- low-density a-InGaZnO$_4$ (ρ = 5.53 g/cm³), In atom (with a share of the trapped electrons; neighbours O at 2.12, 2.21, 2.24 and 2.42 Å; nearest metal In at 2.77 Å; 4.03 Å from the defect) at interstitial H (charge -1; as a hydroxyl; nearest metals Zn at 2.4 Å, Zn at 2.4 Å, Ga at 2.5 Å, In at 2.9 Å and Ga at 2.9 Å): r2SCAN (remark: a learned potential made the glass; metals trap two of the electrons, and in HSE06 such forms are almost never as stable as charge +1; includes a lasting rearrangement of the glass) increase in s-electron count within the atomic sphere relative to the same atom without the defect 0.17